Formula	Symmetry	Case	Functional	Result
cubic ordered IrGa0.5Al0.5	Fm-3m	-	r2SCAN	magnetization M 0.0 μB/atom
trigonal Zn19S18	P3m1	neutral vacant Zn site	r2SCAN	total magnetic moment change ΔM upon vacancy formation 0.00 μB
monoclinic ZnBeSi2As4	Pc	-	HSE06	formation energy per atom -0.3 eV atom⁻¹
orthorhombic Sn2HfMg2Se8	P212121	(001)-oriented surface	r2SCAN+rVV10	VBM depth below vacuum 6.1 eV
trigonal V2Tl3KO7	P3	-	r2SCAN	mass density 6.15 g/cm3; energy relative to competing phases 0 meV atom⁻¹; atomization energy per atom 4.81 eV atom⁻¹
trigonal Sr3Ga3Ge2TaO14	P321	-	r2SCAN	electronic contribution to the dielectric constant from r2SCAN 3.38
monoclinic Y3O7	Cm	-	r2SCAN+rVV10	bulk modulus K 119 GPa
cubic Ni3Lu	Pm-3m	-	r2SCAN	formation energy per atom -0.3 eV atom⁻¹